Simulation summary

r2SCAN run on Zr3InF15 [No. 167] finished: shear modulus = 50.9 GPa, Young's modulus = 130 GPa, Poisson ratio = 0.28, density = 4.73 g/cm³, hydrostatic bulk modulus = 98.1 GPa, universal anisotropy index = 3.4
r2SCAN+U run on Co3SrO6 [No. 12] finished: shear modulus = 64.6 GPa, Young's modulus = 165 GPa, Poisson ratio = 0.28, density = 5.03 g/cm³, hydrostatic bulk modulus = 118 GPa, universal anisotropy index = 2.0